Simulation summary

AgGaS₂ (space group P2₁/c, monoclinic), (0 1 0) slab
functional: DFT (r2SCAN)
specific surface energy: 0.3 J/m2